compound & symmetry & theory & remark & relative energy E$_{rel}$ (reference: P31c structure) [meV/atom] \\
\hline
willemite-II Si$_{3}$N$_{4}$ & I-43d & rSCAN & doubtful: it includes the strain energy of another functional's geometry & 96.12 \\